First-principles data

## AsAuPd5 (P4/mmm)
r²SCAN results
resistivity–mean free path product along the worst axis: 16.7 ×10⁻¹⁶ Ω m²

## La4RhAsTe2 (P2/m)
r²SCAN+rVV10 results
resistivity–mean free path product along the worst axis: 52.6 ×10⁻¹⁶ Ω m²
charge-current spin polarization P_j: 1 %

## Sr3Pt4Si2 (C2/m)
r²SCAN results
resistivity–mean free path product along the worst axis: 139 ×10⁻¹⁶ Ω m²

## AgCa6Ni2 (Immm)
r²SCAN results
resistivity–mean free path product along the worst axis: 28.0 ×10⁻¹⁶ Ω m²

## Ce2Ir4GeSi3 (P-4m2)
r²SCAN results
resistivity–mean free path product along the worst axis: 139 ×10⁻¹⁶ Ω m²

## CoMg2Y (P-1)
r²SCAN results
resistivity–mean free path product along the worst axis: 39.7 ×10⁻¹⁶ Ω m²

## Ag5Y2 (Ibam)
r²SCAN results
resistivity–mean free path product along the worst axis: 18.8 ×10⁻¹⁶ Ω m²

## Y2RhSi2 (C2/m)
r²SCAN results
resistivity–mean free path product along the worst axis: 43.9 ×10⁻¹⁶ Ω m²
charge-current spin polarization P_j: 38 %

## Ge2HfZr3 (Fmm2)
r²SCAN results
resistivity–mean free path product along the worst axis: 29.8 ×10⁻¹⁶ Ω m²

## Ag6ScY2 (C2/m)
r²SCAN results
resistivity–mean free path product along the worst axis: 24.1 ×10⁻¹⁶ Ω m²

## MnMoNi6 (P4/mmm)
r²SCAN results
resistivity–mean free path product along the worst axis: 107 ×10⁻¹⁶ Ω m²

## AsCaIn (P4/nmm)
r²SCAN+rVV10 results
resistivity–mean free path product along the worst axis: 53.7 ×10⁻¹⁶ Ω m²

## Co3Ga3Ni2 (Pm)
r²SCAN results
resistivity–mean free path product along the worst axis: 14.0 ×10⁻¹⁶ Ω m²
charge-current spin polarization P_j: 79 %

## Li4O5Ta (I4/m)
r²SCAN results
resistivity–mean free path product along the worst axis: 158 ×10⁻¹⁶ Ω m²
charge-current spin polarization P_j: -100 %

## CuGe3Ti4 (I4/mcm)
r²SCAN results
resistivity–mean free path product along the worst axis: 26.2 ×10⁻¹⁶ Ω m²
charge-current spin polarization P_j: 11 %

## InLaPd2 (Pmma)
r²SCAN results
resistivity–mean free path product along the worst axis: 22.3 ×10⁻¹⁶ Ω m²